First-principles data

1. cubic PtGeBi [P213, No. 198]: DFT-r2SCAN electronic density of states N(EF) with SO coupling 0.52 per eV per atom
2. Fe2Pd4Au3 [C2/m]: DFT-r2SCAN electronic density of states N(EF) with SO coupling 0.65 per eV per atom
3. Ca3Tl2Pb [Cmmm]: DFT-r2SCAN electronic density of states N(EF) with SO coupling 0.39 per eV per atom
4. tetragonal TlZr [P4/mmm, No. 123]: DFT-r2SCAN electronic density of states N(EF) with SO coupling 0.59 per eV per atom
5. monoclinic InAu4Ba [C2/m, No. 12]: DFT-r2SCAN electronic density of states N(EF) with SO coupling 0.32 per eV per atom
6. rhombohedral Ga2Ta5C3 [R-3m, No. 166]: DFT-r2SCAN electronic density of states N(EF) with SO coupling 0.20 per eV per atom
7. orthorhombic PtZr4N2 [Cmcm, No. 63]: DFT-r2SCAN electronic density of states N(EF) with SO coupling 0.48 per eV per atom, spin-orbit-corrected cohesive energy E_coh 6.79 eV per atom
8. orthorhombic Ba2Sb [Cmcm, No. 63]: r2SCAN+rVV10 electronic density of states N(EF) with SO coupling 0.28 per eV per atom